Computed values

| Compound | Symmetry | Method | Mean atomic volume [Å³/atom] |
|---|---|---|---|
| Ga4N3As | Pmm2, No. 25 | SevenNet-l3i5 (machine-learned potential) | 14.0 |